When Zn-site Ni (Ni_Zn) (site 3 of 5) in intermetallic Ca2Zn7In (space group P-4m2, tetragonal) (3.57% Ni) is calculated with LDA, the N(E) within ~0.4 eV of E_F is 0.472 states/eV per atom.